HSE06 predicts that Cd on Ga's site next to Mn on Ga's site in wurtzite GaN in P63mc (charge -1, spin 2, about Cs symmetry, nucleus: Ga with 4 N at 1.91 to 1.95 Å, 3.21 Å from the atom with the most spin, mean of 2 alike) has a quadrupole coupling eQVzz/h of ⁶⁹Ga of -11.6 MHz, a field-gradient asymmetry η of 0.33, a net spin on the atom (in its Voronoi cell) of 0.007 electrons, a net s spin on the atom (in its PAW sphere) of 0.002 electrons, a net p spin on the atom (in its PAW sphere) of 0.003 electrons and a net d spin on the atom (in its PAW sphere) of 0.001 electrons.
HSE06 predicts that the complex formed by a Si atom occupying a Ga lattice site and a Zn atom occupying a Ga lattice site in monoclinic gallium oxide (charge +1, spin 1/2, on the Ga site with 4 O at a mean 1.84 Å and the Ga site with 4 O at a mean 1.84 Å, about C1 symmetry, nucleus: Ga with 4 O at 1.81 to 1.91 Å, 1.91 Å from the atom with the most spin) has a quadrupole coupling eQVzz/h of ⁶⁹Ga of 29.3 MHz, a field-gradient asymmetry η of 0.81, a net spin on the atom (in its Voronoi cell) of -0.006 electrons, a net s spin on the atom (in its PAW sphere) of -0.004 electrons, a net p spin on the atom (in its PAW sphere) of -0.008 electrons and a net d spin on the atom (in its PAW sphere) of 0.004 electrons.